Task: estimate the RPBE on rescaled rev-vdW-DF2 geometries result for tin replacing one silicon atom in the outermost layer of the (210) surface of TiSi terminated by silicon and titanium (cell axes ordered b < c < a) (remark: the same calculation in rev-vdW-DF2 missed its lab check on pure metals; run without spin, though it may be magnetic).
Answer: formation energy of substitutional Sn on the Si site (relative to bulk solid α-Sn and Si) 0.30 eV and impurity segregation energy, E(this site) − E(same site type 5.0 Å deep) -1.74 eV

Task: estimate the r2SCAN+rVV10 on rescaled rev-vdW-DF2 geometries result for Ga in place of one Ti atom 4.2 Å below the TiN(100) surface (remark: the same calculation in rev-vdW-DF2 missed its lab check on pure metals).
Answer: E_form(Ga_Ti) with respect to GaH3(g) − 3/2 H2(g) and solid Ti 2.84 eV

Q: What does BEEF-vdW on rescaled rev-vdW-DF2 geometries give for a substitutional zirconium impurity on a host site 0.8 Å below the stepped (10-15) face of ruthenium (remark: the same calculation in rev-vdW-DF2 missed its lab check on pure metals)?
A: The ΔE_sub (Zr from Zr(s), Ru to Ru(s)) is -1.66 eV and the impurity segregation energy, E(this site) − E(same site type 3.9 Å deep) is -0.98 eV.